Simulation summary

The (001) surface of Sr2ScGeSe5 in Cmc21 (ending in half a plane of Sr over Se and Sr) was studied in r²SCAN+rVV10, where its work function equals 4.5 eV.

Within r2SCAN meta-GGA, the (101) NbEuO3 surface in Imma (Eu2O2 termination above O) is found to have a work function of 2.3 eV.

the (10-10) CaCu5-type Pt5Nd surface (NdPt termination above Pt) was studied in r2SCAN meta-GGA, where its work function equals 3.6 eV.

the (0001) AlTa3C2 surface in P6_3/mmc (Ta termination above C) was studied in r2SCAN meta-GGA, where its work function equals 5.0 eV.

Within r²SCAN+rVV10, the (021) TaAuTe5 surface in Cmcm (Te termination above Te, Au and Te) is found to have a work function of 5.0 eV.

Within r2SCAN meta-GGA, the (10-10) GaAuMg surface in P-62m (Mg termination above Au) is found to have a work function of 4.2 eV.

the (111) perovskite-type Rh3TmB surface (B termination above TmRh3) was studied in r2SCAN meta-GGA, where its work function equals 4.8 eV.

Within r2SCAN meta-GGA, the (111) Co5NiS8 surface in F-43m (half a layer of Co termination above Co and 3 S) is found to have a work function of 4.8 eV.

the (101) Al8Cu4U surface in I4/mmm (Al termination above Cu2Al2) was studied in r2SCAN meta-GGA, where its work function equals 4.3 eV.

the (111) B2 RhSc surface in Pm-3m (half a layer of Rh termination above Sc) was studied in r2SCAN meta-GGA, where its work function equals 3.6 eV.

Within r2SCAN meta-GGA, the (001) Tl2PdEu surface in Cmcm (Tl termination above EuPd) is found to have a work function of 3.8 eV.

Within r2SCAN meta-GGA, the (110) Os4NdB4 surface in P4_2/n (half a layer of Nd termination above B) is found to have a work function of 3.2 eV.

the (110) Fe5B2P surface in I4/mcm (B termination above Fe4B2) was studied in r2SCAN meta-GGA, where its work function equals 5.0 eV.

Within r2SCAN meta-GGA, the (11-20) ordered Zr0.25Ti0.75Sb surface in R3 (Sb termination above ZrSb) is found to have a work function of 4.5 eV.

the (010) Ga2Co3Ge surface in Cmmm (Ga termination above Co) was studied in r2SCAN meta-GGA, where its work function equals 4.7 eV.

Within r²SCAN+rVV10, the (20-1) SnCdCu2TeSe3 surface in Cm (Cu2TeSe termination above CdSe2) is found to have a work function of 5.5 eV.

Within r2SCAN meta-GGA, the (102) surface plane of bismuth copper oxytelluride (BiCuOTe) in P4/nmm (CuO termination above Te) is found to have a work function of 4.0 eV.

The (001) surface of YCo2AsN in Cmcm (ending in Co over N) was studied in r2SCAN meta-GGA, where its work function equals 4.4 eV.

the (010) V4GaCu3O14 surface in P1 (O termination above O, V (out of V2O), O, O, Cu and O) was studied in r²SCAN+U, where its work function equals 7.1 eV.

The (0001) surface of Zr6FeGa2 in P-62m (ending in half a plane of Zr3Fe over Zr3Ga2) was studied in r2SCAN meta-GGA, where its work function equals 3.2 eV.

The (10-11) surface of IrO3 in R-3c (ending in O over O and Ir) was studied in r2SCAN meta-GGA, where its work function equals 7.1 eV.

the (11-21) AgScGe surface in P-62m (2 Ge termination above 2 Sc) was studied in r2SCAN meta-GGA, where its work function equals 4.3 eV.

Within r2SCAN meta-GGA, the (21-30) Y4GeN3 surface in P6_3/mmc (Ge (out of Y2GeN2) termination above 2 Y (out of Y4N2), 2 N (out of Y2GeN2), Y2Ge (out of Y2GeN2), Y2N2 (out of Y4N2), Y2N2 (out of Y2GeN2) and Y2GeN2) is found to have a work function of 2.3 eV.

Within r2SCAN meta-GGA, the (100) Ga3PdMg3 surface in C2/m (Mg termination above Ga) is found to have a work function of 4.0 eV.

The (10-1) surface of W10O29 in P2/m (ending in O over O, O, O, WO, O, O, WO, O, W, O, WO, WO and O) was studied in r2SCAN meta-GGA, where its work function equals 5.7 eV.

Within r2SCAN meta-GGA, the (001) Ta2TiC3 surface in Immm (half a layer of TiC termination above TaC) is found to have a work function of 3.6 eV.

Within r2SCAN meta-GGA, the (001) α-tungsten monoboride surface in I4_1/amd (B termination above W) is found to have a work function of 4.6 eV.

the (111) perovskite AlTi3C surface (half a layer of C termination above Ti3Al) was studied in r2SCAN meta-GGA, where its work function equals 4.7 eV.

The (101) surface of Ba4CaMg in P4/mmm (ending in Ba over Ba) was studied in r2SCAN meta-GGA, where its work function equals 2.5 eV.

Within r2SCAN meta-GGA, the (001) surface of ZrCuGa2 in P4/mmm (ending in half a plane of Ga over ZrCu) is found to have a work function of 4.5 eV.

The (100) surface of NiCo2S4 in Fd-3m (ending in 2 S over 2 Co) was studied in r2SCAN meta-GGA, where its work function equals 5.6 eV.

the (111) InCuNiHf surface in F-43m (half a layer of In termination above Ni) was studied in r2SCAN meta-GGA, where its work function equals 4.6 eV.